Simulation summary

crystal	symmetry	case	method	remark	result
monoclinic AlGa2In4P7	Cm, no. 8	neutral In interstitial, 42-atom cell, from the pure elements	DFT-PBEsol	doubtful	formation energy 3.7 eV
orthorhombic Fe3MnPdPt(110) surface	Pmm2, no. 25	8.5 Å film	vdW-DF	-	work function 4.5 eV
triclinic Br2N3S2V	P-1, no. 2	neutral S antisite on the N site (site 2 of 3), 32-atom cell	DFT-r2SCAN	-	net spin moment of the cell 1 μB
BeHg2S3	Cmc21	-	revPBE0	-	computed band gap 2.5 eV
rhombohedral InSbSe2	R-3m, no. 166	-	PET-OMAD-S (machine-learned potential)	-	elastic constant C44 33.28 GPa; Poisson's ratio (Hill average) 0.334; longitudinal speed of sound in a polycrystal 3.407 km/s; transverse speed of sound in a polycrystal 1.702 km/s; elastic Debye temperature 191.4 K
tetragonal Ga3YZn	I4mm, no. 107	-	r2SCAN+SOC	-	computed band gap 0.0 eV
SrTcO3	Imma	neutral O vacancy (5-fold site), 30-atom cell, from the pure elements	DFT-r2SCAN	-	formation energy 4.1 eV
monoclinic BiIn3S6	P21/m, no. 11	-	DFT-HSE06	doubtful: it includes the strain energy of another functional's geometry	formation energy -0.6 eV per atom
Ag3GaAl2	Pmmn	(010) surface, 4.4 Å film	DFT-r2SCAN	-	mean distance to the nearest neighbour 2.656 Å; distance between the film's outermost nuclei 2.834 Å; shortest distance between two atoms 2.644 Å
hexagonal WTe2 (tungsten ditelluride)	P-6m2, no. 187	2D form, 2 layers	DFT-r2SCAN	-	electron effective mass 0.30 electron masses
Al2MgSe4	-	Cd replacing Al in a sheet, 1 in 8	DFT-HSE06	doubtful: it includes the strain energy of another functional's geometry	substitution energy 1.9 eV
orthorhombic CoNb4Rh3	Fmm2, no. 42	-	DFT-HSE06	doubtful: it includes the strain energy of another functional's geometry	energy of mixing from NbRh and NbCo in the Pmma structure 23.51 meV/atom